{"compound": "oxidation of the Si-Si bond in the silicon cluster model Si(SiH3)F2-SiH3 by Cl2 in aqueous solution", "system": "+3 explicit H2O, 1 M etchant, 1-step oxidation, alternative to the lowest route found", "method": "r2SCAN-D4/SMD//B3LYP-D4", "remark": "this method missed its lab check", "effective activation Gibbs energy at 25 °C (maximum rise above the lowest preceding minimum, reactants included) [kJ/mol]": 48.5}
{"compound": "Si(CH3)2(OH)–OSiH3 + HF (aqueous Si–O cleavage, low-k organosilicate cluster model)", "system": "associative pathway, 3 additional explicit waters, etchant concentration 1 mol/L", "method": "LC-ωPBE-D3(BJ)/SMD//B3LYP-D4", "remark": "this method missed its lab check", "effective activation Gibbs energy at 25 °C (maximum rise above the lowest preceding minimum, reactants included) [kJ/mol]": 85.0, "log10 k (Eyring, per bond, k in s⁻¹, 25 °C, 1 M etchant)": -2.1}
{"compound": "Si nitride Si-N bond cleavage by OH⁻ (Si(NH2)2(OH)-NHSiH3 cluster, aqueous phase)", "system": "explicit solvation by 3 further H2O, 1 mol dm⁻³ etchant, associative mechanism as an alternative to the lowest route found", "method": "DLPNO-CCSD(T)/CBS//B3LYP-D4 plus ωB97M-V/SMD solvation", "remark": "this method missed its lab check; ωB97M-V's Si-N barriers are far below those from measured etch rates", "effective activation Gibbs energy at 25 °C (maximum rise above the lowest preceding minimum, reactants included) [kJ/mol]": 71.4}
{"compound": "Si-O bond breaking by H3PO4(aq) in SiO2 modeled as a Si(OH)3-OSiH3 cluster", "system": "associative pathway, 3 additional explicit waters, etchant concentration 1 mol/L", "method": "ωB97M-V/C-PCM//B3LYP-D4", "remark": "this method missed its lab check", "effective activation Gibbs energy at 25 °C (maximum rise above the lowest preceding minimum, reactants included) [kJ/mol]": 70.9, "log10 k (Eyring, per bond, k in s⁻¹, 25 °C, 1 M etchant)": 0.4}
{"compound": "aqueous oxidation of the Si-Si bond of Si(SiH3)(PH2)(OH)-SiH3 (a cluster model of silicon with phosphorus) by H2O2", "system": "microsolvated by 3 additional H2O, c(etchant) = 1 mol/L, oxidation in multiple steps", "method": "ωB97M-V/SMD//B3LYP-D4", "remark": "this method missed its lab check", "effective activation Gibbs energy at 25 °C (maximum rise above the lowest preceding minimum, reactants included) [kJ/mol]": 110.3, "log10 k (Eyring, per bond, k in s⁻¹, 25 °C, 1 M etchant)": -6.5, "log10 k_Eyring (second order, per bond, k in L mol⁻¹ s⁻¹, dilute limit, 25 °C)": -6.5}
{"compound": "attack by water, facilitated by aqueous H2PO4⁻, that cleaves the Si–N linkage of a SiF3-N(SiH3)2 cluster representing silicon nitride", "system": "explicit solvation by 3 further H2O, 1 mol dm⁻³ etchant, associative mechanism as an alternative to the lowest route found", "method": "ωB97M-V/SMD//B3LYP-D4", "remark": "this method missed its lab check; ωB97M-V's Si-N barriers are far below those from measured etch rates", "effective activation Gibbs energy at 25 °C (maximum rise above the lowest preceding minimum, reactants included) [kJ/mol]": 57.4}
{"compound": "aqueous WO2(OH)-OWO2OH + OH⁻ reaction (W–O cleavage, WO3 cluster model)", "system": "3 additional explicit water molecules, 1 M etchant, hydrolysis", "method": "LC-ωPBE-D3(BJ)/SMD//B3LYP-D4", "remark": "this method missed its lab check; the metal has fewer neighbors than in many solids, so may react far more easily than its film; the metal may hold too few waters; ωB97M-V's barriers on metals are below measured ones; forms with a further bridge, which can be much lower, were left out", "effective activation Gibbs energy at 25 °C (maximum rise above the lowest preceding minimum, reactants included) [kJ/mol]": 47.0, "log10 k (Eyring, per bond, k in s⁻¹, 25 °C, 1 M etchant)": 4.6}
{"compound": "aqueous Ge(SiH3)(OH)2-SiH3 + OH⁻ reaction (Ge–Si cleavage, SiGe cluster model)", "system": "associative pathway, 3 additional explicit waters, etchant concentration 1 mol/L", "method": "ωB97M-V/SMD//B3LYP-D4", "remark": "this method missed its lab check; ωB97M-V's barriers for Ge and SiGe are far above those from measured etch rates", "effective activation Gibbs energy at 25 °C (maximum rise above the lowest preceding minimum, reactants included) [kJ/mol]": 77.1, "log10 k (Eyring, per bond, k in s⁻¹, 25 °C, 1 M etchant)": -0.7, "log10 k_Eyring (second order, per bond, k in L mol⁻¹ s⁻¹, dilute limit, 25 °C)": -0.7}
{"compound": "aqueous-phase Si–N bond breaking by H3PO4 in silicon nitride modeled by the Si(OH)3-N(SiH3)2 cluster", "system": "associative pathway, 3 additional explicit waters, etchant concentration 1 mol/L", "method": "PBE0-D3(BJ)/SMD//B3LYP-D4", "remark": "this method missed its lab check; ωB97M-V's Si-N barriers are far below those from measured etch rates", "effective activation Gibbs energy at 25 °C (maximum rise above the lowest preceding minimum, reactants included) [kJ/mol]": 73.6, "log10 k (Eyring, per bond, k in s⁻¹, 25 °C, 1 M etchant)": -0.1}
{"compound": "aqueous oxidation of the Si-Ge bond of SiH-Ge at a corner of a ten-atom cage cut from silicon and capped with H, as on a (111) face, with Si elsewhere (a cluster model of SiGe) by HO2⁻", "system": "microsolvated by 3 additional H2O, c(etchant) = 1 mol/L, oxidation in multiple steps", "method": "PBE0-D3(BJ)/SMD//B3LYP-D4", "remark": "this method missed its lab check; ωB97M-V's barriers for Ge and SiGe are far above those from measured etch rates", "effective activation Gibbs energy at 25 °C (maximum rise above the lowest preceding minimum, reactants included) [kJ/mol]": 54.5, "log10 k (Eyring, per bond, k in s⁻¹, 25 °C, 1 M etchant)": 3.2}
{"compound": "aqueous WO2(OH)-OWO2OH + HF2⁻ reaction (W–O cleavage, WO3 cluster model)", "system": "with 3 more explicit water molecules and 1 mol dm⁻³ etchant, entering group attaches to the metal first, not the most favourable route found", "method": "r2SCAN-D4/SMD//B3LYP-D4", "remark": "this method missed its lab check; the metal has fewer neighbors than in many solids, so may react far more easily than its film; the metal may hold too few waters; ωB97M-V's barriers on metals are below measured ones; forms with a further bridge, which can be much lower, were left out", "effective activation Gibbs energy at 25 °C (maximum rise above the lowest preceding minimum, reactants included) [kJ/mol]": 42.6}
{"compound": "Ge–Si bond oxidation in GeH(GeH3)2-SiH3 (SiGe model cluster) by aqueous HO2⁻", "system": "microsolvated by 3 additional H2O, c(etchant) = 1 mol/L, oxidation in multiple steps", "method": "r2SCAN-D4/SMD//B3LYP-D4", "remark": "this method missed its lab check; ωB97M-V's barriers for Ge and SiGe are far above those from measured etch rates", "effective activation Gibbs energy at 25 °C (maximum rise above the lowest preceding minimum, reactants included) [kJ/mol]": 34.4, "log10 k (Eyring, per bond, k in s⁻¹, 25 °C, 1 M etchant)": 6.8}
{"compound": "water-induced Si–Si bond scission in the Si(SiH3)3-SiH3 cluster model of silicon in aqueous solution", "system": "3 additional explicit water molecules, pure water, direct pathway without an adduct", "method": "LC-ωPBE-D3(BJ)/SMD//B3LYP-D4", "remark": "this method missed its lab check", "effective activation Gibbs energy at 25 °C (maximum rise above the lowest preceding minimum, reactants included) [kJ/mol]": 167.7, "log10 of the Eyring rate constant per bond (s⁻¹) in pure water at 25 °C": -16.6}
{"compound": "aqueous SiH2(OH)-GeH3 + OH⁻ reaction (Si–Ge cleavage, SiGe cluster model)", "system": "associative pathway, 3 additional explicit waters, etchant concentration 1 mol/L", "method": "DLPNO-CCSD(T)/CBS//B3LYP-D4 plus ωB97M-V/SMD solvation", "remark": "this method missed its lab check; ωB97M-V's barriers for Ge and SiGe are far above those from measured etch rates", "effective activation Gibbs energy at 25 °C (maximum rise above the lowest preceding minimum, reactants included) [kJ/mol]": 69.0, "log10 k (Eyring, per bond, k in s⁻¹, 25 °C, 1 M etchant)": 0.7}
{"compound": "acidic Si–C hydrolysis (cluster: Si(CH3)2(OH)-CH3, model for: low-k SiCOH, etchant: aq. H3O⁺)", "system": "reactants plus 3 explicit H2O, etchant conc. 1 M, dissociative mechanism", "method": "LC-ωPBE-D3(BJ)/SMD//B3LYP-D4", "remark": "this method missed its lab check; probably too high, as the hydronium must stay beside the bond", "effective activation Gibbs energy at 25 °C (maximum rise above the lowest preceding minimum, reactants included) [kJ/mol]": 160.1, "log10 k (Eyring, per bond, k in s⁻¹, 25 °C, 1 M etchant)": -15.3}
{"compound": "aqueous Y(OH)F(H2O)-OY(OH)2(H2O) + HF2⁻ reaction (Y–O cleavage, Y2O3 cluster model)", "system": "3 additional explicit waters, etchant concentration 1 mol/L, via initial coordination of the entering group to the metal", "method": "r2SCAN-D4/SMD//B3LYP-D4", "remark": "this method missed its lab check; rough, as its top isn't a saddle; the metal has fewer neighbors than in many solids, so may react far more easily than its film; the metal may hold too few waters; ωB97M-V's barriers on metals are below measured ones; forms with a further bridge, which can be much lower, were left out", "effective activation Gibbs energy at 25 °C (maximum rise above the lowest preceding minimum, reactants included) [kJ/mol]": 36.1, "log10 k (Eyring, per bond, k in s⁻¹, 25 °C, 1 M etchant)": 6.5}
{"compound": "the aqueous cleavage of the Si-O bond of Si(CH3)3-OSi(OH)3 (a cluster model of a silylated oxide or low-k film) by water (helped by F⁻)", "system": "3 further explicit waters, etchant at 1 mol/L, direct path with no adduct", "method": "PBE0-D3(BJ)/SMD//B3LYP-D4", "remark": "this method missed its lab check", "effective activation Gibbs energy at 25 °C (maximum rise above the lowest preceding minimum, reactants included) [kJ/mol]": 114.7, "log10 k (Eyring, per bond, k in s⁻¹, 25 °C, 1 M etchant)": -7.3}
{"compound": "the aqueous cleavage of the Si-O bond of Si(CH3)3-OSiH3 (a cluster model of a low-k organosilicate) by NH2OH (by its O)", "system": "3 further explicit waters, etchant at 1 mol/L, associative path", "method": "ωB97M-V/C-PCM//B3LYP-D4", "remark": "this method missed its lab check", "effective activation Gibbs energy at 25 °C (maximum rise above the lowest preceding minimum, reactants included) [kJ/mol]": 131.9, "log10 k (Eyring, per bond, k in s⁻¹, 25 °C, 1 M etchant)": -10.3}
{"compound": "oxidation of the germanium model compound GeF3–GeH3 at its Ge–Ge bond by the HO2⁻ anion in water", "system": "microsolvated by 3 additional H2O, c(etchant) = 1 mol/L, oxidation in multiple steps", "method": "LC-ωPBE-D3(BJ)/SMD//B3LYP-D4", "remark": "this method missed its lab check; ωB97M-V's barriers for Ge and SiGe are far above those from measured etch rates", "effective activation Gibbs energy at 25 °C (maximum rise above the lowest preceding minimum, reactants included) [kJ/mol]": 124.5, "log10 k (Eyring, per bond, k in s⁻¹, 25 °C, 1 M etchant)": -9.0}
{"compound": "Ga–As bond oxidation in Ga(OH)2(H2O)-AsH2 (GaAs cluster model) by aqueous H2O2", "system": "1 further explicit water, etchant at 1 mol/L, an alternative to the lowest path found, multistep oxidation", "method": "r2SCAN-D4/SMD//B3LYP-D4", "remark": "this method missed its lab check; rough, as a constrained structure stands in for a saddle; the metal has fewer neighbors than in many solids, so may react far more easily than its film; the metal may hold too few waters; ωB97M-V's barriers on metals are below measured ones", "effective activation Gibbs energy at 25 °C (maximum rise above the lowest preceding minimum, reactants included) [kJ/mol]": 64.6}
{"compound": "aqueous cleavage of the Sn-O bond of Sn(CH3)(OH)2-OSn(OH)2CH3 (a cluster model of a tin-oxo resist) by two HF", "system": "+3 explicit H2O, 1 M etchant in already associated form, alternative to the lowest route found, entering ligand binds the metal first", "method": "r2SCAN-D4/SMD//B3LYP-D4", "remark": "this method missed its lab check; rough, as a constrained structure stands in for a saddle; the metal has fewer neighbors than in many solids, so may react far more easily than its film; the metal may hold too few waters; ωB97M-V's barriers on metals are below measured ones; forms with a further bridge, which can be much lower, were left out", "effective activation Gibbs energy at 25 °C (maximum rise above the lowest preceding minimum, reactants included) [kJ/mol]": 42.3}
{"compound": "hydrolysis of the Si–N bond in the silicon nitride cluster model Si(NH2)F2-NHSiH3 by water in aqueous solution", "system": "pure water, 3 explicit water molecules added, via the associative pathway", "method": "LC-ωPBE-D3(BJ)/SMD//B3LYP-D4", "remark": "this method missed its lab check; probably overstates the barrier, as another protonated group would leave first; another path, with a much lower barrier, may be taken instead; ωB97M-V's Si-N barriers are far below those from measured etch rates", "effective activation Gibbs energy at 25 °C (maximum rise above the lowest preceding minimum, reactants included) [kJ/mol]": 51.9, "log10 of the Eyring rate constant per bond (s⁻¹) in pure water at 25 °C": 3.7}
{"compound": "aqueous-phase reaction of NH2O⁻ with Si(SiH3)2(OH)-SiH3 (Si cluster model) that breaks the Si-Si bond", "system": "associative pathway, 3 additional explicit waters, etchant concentration 1 mol/L", "method": "ωB97M-V/SMD//B3LYP-D4", "remark": "this method missed its lab check", "effective activation Gibbs energy at 25 °C (maximum rise above the lowest preceding minimum, reactants included) [kJ/mol]": 36.3, "log10 k (Eyring, per bond, k in s⁻¹, 25 °C, 1 M etchant)": 6.4}
{"compound": "Si-Ge bond breaking by HF(aq) in SiGe modeled as a SiH(OH)2-GeH3 cluster", "system": "associative pathway, 3 additional explicit waters, etchant concentration 1 mol/L", "method": "PBE0-D3(BJ)/SMD//B3LYP-D4", "remark": "this method missed its lab check; ωB97M-V's barriers for Ge and SiGe are far above those from measured etch rates", "effective activation Gibbs energy at 25 °C (maximum rise above the lowest preceding minimum, reactants included) [kJ/mol]": 56.2, "log10 k (Eyring, per bond, k in s⁻¹, 25 °C, 1 M etchant)": 2.9}